1. Ag2ZnIn in I-4m2, No. 119: r2SCAN+D3(BJ) calculated band gap 0.00 eV
2. Ru5Pb3 in Cmmm, No. 65: DFT (LDA) calculated band gap 0.00 eV